Crystal & Theory & Hirshfeld charge q(Zn) in the first product [e] & Second-product H–H separation for the newly formed bond [Å] & Mayer bond index for the second product's new H-H bond \\
\hline
vapor-phase abstraction reaction of Zn(C$_2$H$_5$)$_2$ with hydrogen atoms producing Zn(CH$_3$CH)(C$_2$H$_5$) and H$_2$ & ωB97X-D3(BJ) & 0.45 & 0.76 & 1.00 \\